Simulation summary

| Compound | Case | Functional | Remark | Result |
|---|---|---|---|---|
| reconstructed bare β-Si₃N₄(0001) | one impact of a neutral 25 eV Ne atom, normal incidence, impact parameters 1.78 Å to N (0.8 Å deep) and 0.46 Å to Si (1.9 Å deep), slab at 0 K, depth measured from the topmost host atom, positive inward | r²SCAN molecular dynamics | one trajectory, not a mean | kinetic energy of the slab (at 30.4 fs) 9.48 eV; kinetic energy of the slab (at 39.2 fs) 5.85 eV; kinetic energy of the slab (at 48 fs) 5.83 eV; kinetic energy of the slab (at 57.5 fs) 6.55 eV; kinetic energy of the slab (at 66.6 fs) 6.31 eV; kinetic energy of the slab (at 75.5 fs) 6.39 eV |
| amorphous In₂O₃ containing an H_i defect | structure 3, 180 atoms per cell | r²SCAN + transition-state theory | a learned potential made the glass; the activation energy is too high, to judge by measurements | activation energy of the defect's diffusivity (charge +1, 100 to 400 °C) 1.16 eV; log10 of the diffusivity's Arrhenius prefactor in cm²/s (charge +1, 100 to 400 °C) -2.4 |